Simulation summary

PdGa₅ in I4/mcm, after r2SCAN structural relaxation; r2SCAN+SOC; (ρ₀λ)_a, constant mean free path: 29.8 ×10⁻¹⁶ Ω m²; resistivity–mean free path product for transport along c, constant-λ approximation: 10.9 ×10⁻¹⁶ Ω m²; ρλ (constant λ, from direction-averaged σ): 18.9 ×10⁻¹⁶ Ω m²
La₇Pt₃ in P6₃mc, after r2SCAN structural relaxation; hybrid DFT (HSE06); (ρ₀λ)_a, constant mean free path: 39.5 ×10⁻¹⁶ Ω m²; resistivity–mean free path product for transport along c, constant-λ approximation: 27.5 ×10⁻¹⁶ Ω m²; ρλ (constant λ, from direction-averaged σ): 34.5 ×10⁻¹⁶ Ω m²
D022 vanadium trialuminide in I4/mmm, D0_22 structure; r2SCAN+SOC (remark: not checked against measurements); (ρ₀λ)_a, constant mean free path: 115 ×10⁻¹⁶ Ω m²; resistivity–mean free path product for transport along c, constant-λ approximation: 68.0 ×10⁻¹⁶ Ω m²; directionally averaged resistivity–mean free path product, constant-λ approximation: 93.3 ×10⁻¹⁶ Ω m²
4H-metallic silver in P6₃/mmc; DFT (r2SCAN) (remark: not checked against measurements); (ρ₀λ)_a, constant mean free path: 8.49 ×10⁻¹⁶ Ω m²; resistivity–mean free path product for transport along c, constant-λ approximation: 8.82 ×10⁻¹⁶ Ω m²; directionally averaged resistivity–mean free path product, constant-λ approximation: 8.60 ×10⁻¹⁶ Ω m²
Sr₂Au₆Zn₃ in R3̄c, after r2SCAN structural relaxation; DFT (r2SCAN); (ρ₀λ)_a, constant mean free path: 18.4 ×10⁻¹⁶ Ω m²; resistivity–mean free path product for transport along c, constant-λ approximation: 16.9 ×10⁻¹⁶ Ω m²; ρλ (constant λ, from direction-averaged σ): 17.9 ×10⁻¹⁶ Ω m²
RhSn₂ in Cmce, r2SCAN-relaxed structure, b < c < a; DFT (r2SCAN); (ρ₀λ)_a, constant mean free path: 73.8 ×10⁻¹⁶ Ω m²; ρλ along the b axis at constant λ: 16.4 ×10⁻¹⁶ Ω m²; resistivity–mean free path product for transport along c, constant-λ approximation: 16.3 ×10⁻¹⁶ Ω m²; ρλ (constant λ, from direction-averaged σ): 22.1 ×10⁻¹⁶ Ω m²
ScRu3C in Pm-3m; hybrid DFT (HSE06) (remark: not checked against measurements); ρ₀λ product (constant mean free path approximation): 15.3 ×10⁻¹⁶ Ω m²
LaRhIn in P-62m, r2SCAN structure; hybrid DFT (HSE06); (ρ₀λ)_a, constant mean free path: 23.6 ×10⁻¹⁶ Ω m²; resistivity–mean free path product for transport along c, constant-λ approximation: 12.1 ×10⁻¹⁶ Ω m²; ρλ (constant λ, from direction-averaged σ): 17.9 ×10⁻¹⁶ Ω m²
ZrCuGeAs in P4/nmm, after r2SCAN structural relaxation; LAK; (ρ₀λ)_a, constant mean free path: 29.2 ×10⁻¹⁶ Ω m²; resistivity–mean free path product for transport along c, constant-λ approximation: 83.3 ×10⁻¹⁶ Ω m²; ρλ (constant λ, from direction-averaged σ): 37.3 ×10⁻¹⁶ Ω m²
Pd₅InP in P4/mmm, after r2SCAN structural relaxation; DFT (r2SCAN); (ρ₀λ)_a, constant mean free path: 36.2 ×10⁻¹⁶ Ω m²; resistivity–mean free path product for transport along c, constant-λ approximation: 22.1 ×10⁻¹⁶ Ω m²; ρλ (constant λ, from direction-averaged σ): 29.9 ×10⁻¹⁶ Ω m²
Mo2N in I41/amd; hybrid DFT (HSE06) (remark: not checked against measurements; the lattice has imaginary phonons at 295 K in one or more functionals); (ρ₀λ)_a, constant mean free path: 8.23 ×10⁻¹⁶ Ω m²; resistivity–mean free path product for transport along c, constant-λ approximation: 8.98 ×10⁻¹⁶ Ω m²; directionally averaged resistivity–mean free path product, constant-λ approximation: 8.46 ×10⁻¹⁶ Ω m²
Ba₃Ge₅ in Cmcm, r2SCAN-optimized geometry with lattice parameters b < a < c; LAK; (ρ₀λ)_a, constant mean free path: 39.4 ×10⁻¹⁶ Ω m²; ρλ along the b axis at constant λ: 39.8 ×10⁻¹⁶ Ω m²; resistivity–mean free path product for transport along c, constant-λ approximation: 32.8 ×10⁻¹⁶ Ω m²; ρλ (constant λ, from direction-averaged σ): 37.0 ×10⁻¹⁶ Ω m²
FeSi-type PdGa, after r2SCAN structural relaxation; DFT (PBEsol); ρ₀λ product (constant mean free path approximation): 16.5 ×10⁻¹⁶ Ω m²
B2 LaMg in Pm3̄m, after r2SCAN structural relaxation; hybrid DFT (HSE06); ρ₀λ product (constant mean free path approximation): 16.4 ×10⁻¹⁶ Ω m²
Sr₂Bi₃ in Pnna, r2SCAN-relaxed structure, c < b < a; DFT (r2SCAN) (remark: without dispersion, so weakly bound layers or chains may lie too far apart); (ρ₀λ)_a, constant mean free path: 144 ×10⁻¹⁶ Ω m²; ρλ along the b axis at constant λ: 29.5 ×10⁻¹⁶ Ω m²; resistivity–mean free path product for transport along c, constant-λ approximation: 32.1 ×10⁻¹⁶ Ω m²; ρλ (constant λ, from direction-averaged σ): 41.7 ×10⁻¹⁶ Ω m²
YPtSn in Pnma, r2SCAN-optimized geometry with lattice parameters b < a < c; hybrid DFT (HSE06); (ρ₀λ)_a, constant mean free path: 24.6 ×10⁻¹⁶ Ω m²; ρλ along the b axis at constant λ: 12.7 ×10⁻¹⁶ Ω m²; resistivity–mean free path product for transport along c, constant-λ approximation: 25.5 ×10⁻¹⁶ Ω m²; ρλ (constant λ, from direction-averaged σ): 18.9 ×10⁻¹⁶ Ω m²
CrB-type HfAl in Cmcm; DFT (PBEsol) (remark: not checked against measurements); (ρ₀λ)_a, constant mean free path: 7.07 ×10⁻¹⁶ Ω m²; ρλ along the b axis at constant λ: 21.2 ×10⁻¹⁶ Ω m²; resistivity–mean free path product for transport along c, constant-λ approximation: 19.8 ×10⁻¹⁶ Ω m²; directionally averaged resistivity–mean free path product, constant-λ approximation: 12.5 ×10⁻¹⁶ Ω m²
CaAu₂Ge₂ in I4/mmm, after r2SCAN structural relaxation; hybrid DFT (HSE06); (ρ₀λ)_a, constant mean free path: 17.3 ×10⁻¹⁶ Ω m²; resistivity–mean free path product for transport along c, constant-λ approximation: 10.8 ×10⁻¹⁶ Ω m²; ρλ (constant λ, from direction-averaged σ): 14.4 ×10⁻¹⁶ Ω m²
Lu₅Sn₃ in P6₃/mcm, after r2SCAN structural relaxation; DFT (r2SCAN); (ρ₀λ)_a, constant mean free path: 43.4 ×10⁻¹⁶ Ω m²; resistivity–mean free path product for transport along c, constant-λ approximation: 31.5 ×10⁻¹⁶ Ω m²; ρλ (constant λ, from direction-averaged σ): 38.6 ×10⁻¹⁶ Ω m²
BaOs₄Sb₁₂ skutterudite, after r2SCAN structural relaxation; hybrid DFT (HSE06); ρ₀λ product (constant mean free path approximation): 38.5 ×10⁻¹⁶ Ω m²
NiGe₂ (nickel digermanide) in Cmce, r2SCAN-relaxed structure, c < b < a; DFT (PBEsol); (ρ₀λ)_a, constant mean free path: 21.5 ×10⁻¹⁶ Ω m²; ρλ along the b axis at constant λ: 10.2 ×10⁻¹⁶ Ω m²; resistivity–mean free path product for transport along c, constant-λ approximation: 10.0 ×10⁻¹⁶ Ω m²; ρλ (constant λ, from direction-averaged σ): 12.3 ×10⁻¹⁶ Ω m²
LaMg₂Pd in Cmcm, at the r2SCAN equilibrium geometry, lattice constants ordered a < c < b; hybrid DFT (HSE06); (ρ₀λ)_a, constant mean free path: 14.6 ×10⁻¹⁶ Ω m²; ρλ along the b axis at constant λ: 42.5 ×10⁻¹⁶ Ω m²; resistivity–mean free path product for transport along c, constant-λ approximation: 22.3 ×10⁻¹⁶ Ω m²; ρλ (constant λ, from direction-averaged σ): 21.9 ×10⁻¹⁶ Ω m²
WP₂ (tungsten diphosphide) in Cmc2₁, at the r2SCAN equilibrium geometry, lattice constants ordered a < c < b; DFT (PBEsol); (ρ₀λ)_a, constant mean free path: 36.0 ×10⁻¹⁶ Ω m²; ρλ along the b axis at constant λ: 70.9 ×10⁻¹⁶ Ω m²; resistivity–mean free path product for transport along c, constant-λ approximation: 29.8 ×10⁻¹⁶ Ω m²; ρλ (constant λ, from direction-averaged σ): 39.8 ×10⁻¹⁶ Ω m²
hcp rhenium in P6₃/mmc, after r2SCAN structural relaxation; r2SCAN+SOC (remark: the lattice has imaginary phonons at 295 K in one or more functionals); (ρ₀λ)_a, constant mean free path: 8.35 ×10⁻¹⁶ Ω m²; resistivity–mean free path product for transport along c, constant-λ approximation: 7.18 ×10⁻¹⁶ Ω m²; ρλ (constant λ, from direction-averaged σ): 7.92 ×10⁻¹⁶ Ω m²